1. Pnnm NiSb2(101) on P42/mnm MgSb2O6(100): r²SCAN+rVV10 (remark: this method failed a lab check: work of separation) work of separation (WoS) 0.970 J m-2